crystal	symmetry	case	method	remark	static k value	measured
LiNbO2	P63/mmc	-	r2SCAN+D3(BJ)-ATM	-	14.4	-
RbMgTlF$_{4}$	I4mm	+2.4% biaxial strain in the (001) plane	DFT-PBEsol	-	18.2	-
Cs$_{3}$KAg$_{2}$P$_{2}$	Pm	-	DFT-PBEsol	doubtful	13.3	-
PbCl2-type CaCl$_{2}$	-	-	DFT-PBEsol	-	13.7	CaCl2 (deformed rutile, Pnnm): static permittivity 10.5
cubic double perovskite Sr$_{2}$AlTaO$_{6}$	-	-	SG4	-	24.5	static permittivity 12
SrTiF6	R-3m	-	SOGGA	-	18.9	-
BaSrMgAs2	Cmc21	at 1 GPa	DFT-r2SCAN	-	14.8	-
Y$_{2}$SiMoO$_{8}$	I$\bar{4}$	-	DFT-PBEsol	-	17.0	-
Zn$_{4}$SSe$_{3}$	Cm	-	DFT-PBEsol	-	10.0	-
HfSi$_{2}$O$_{6}$	Cm	-	DFT-PBEsol	-	14.1	-
GaGeO$_{3}$	P$\bar{3}$1m	-1.2% uniaxial strain along [11-20]	DFT-r2SCAN	-	9.0	-
RbMgSb	P4/nmm	at 0.5 GPa	DFT-r2SCAN	-	10.6	-
Lu$_{3}$InC$_{6}$N$_{12}$	R3	-	DFT-PBEsol	-	9.1	-
AgCNS	C2/c	+3% shear strain between [010] and [100]	DFT-r2SCAN	doubtful: it relaxed to a cell whose proportions differ from the given one's by over 8%	10.8	-
Ba$_{2}$ScNbO$_{6}$	C2/m	on the lattice of Sr2ScNbO6	DFT-r2SCAN	-	32.2	unstrained Ba2ScNbO6 (phase not stated): static permittivity 35.7 (ceramic, microwave)
LiAgS	Cmme	-	DFT-r2SCAN	-	8.2	-
BaSeCl	Immm	-	DFT-PBEsol	-	7.7	-
Be$_{4}$Se$_{3}$O	P$\bar{4}$3m	-	DFT-r2SCAN	-	9.9	-
Al$_{3}$As$_{2}$P	Imm2	-	DFT-PBEsol	-	11.1	-
Lu$_{2}$C$_{3}$N$_{6}$	R$\bar{3}$c	+1.6% uniaxial strain along [1-100]	DFT-r2SCAN	-	8.4	-
CsKWO2F4	Cm	-	r2SCAN+D3(BJ)-ATM	-	8.1	-
NaSbTe$_{2}$	R3m	-	DFT-PBEsol	doubtful	43.1	-
Sc3In3GaN7	R3m	+0.5% biaxial strain in the (0001) plane	DFT-r2SCAN	-	55.2	-
In$_{3}$AlP$_{3}$As	Amm2	-2.4% biaxial strain in the (010) plane	DFT-PBEsol	doubtful	13.2	-